At the r2SCAN meta-GGA level, WNiRh₂ (No. 59) shows an unscreened Drude ħω_p of 3.55 eV, a minimum Drude plasma frequency over polarization directions of 2.95 eV, a lowest bulk plasmon energy of 10.18 eV, a percentage of solar radiation absorbed by an opaque slab of 37 %, a daylight transmittance of a 10 nm film of 10 % and a width of the hyperbolic frequency range of 0.00 eV.
At the r2SCAN meta-GGA level, PdCuGa2 (P4/mmm) shows an unscreened Drude ħω_p of 7.18 eV, a lowest bulk plasmon energy of 14.17 eV, a plasmonic quality factor −ε_1/ε_2 at 633 nm of 0.76, a percentage of solar radiation absorbed by an opaque slab of 28 %, a daylight transmittance of a 10 nm film of 23 % and a width of the hyperbolic frequency range of 0.00 eV.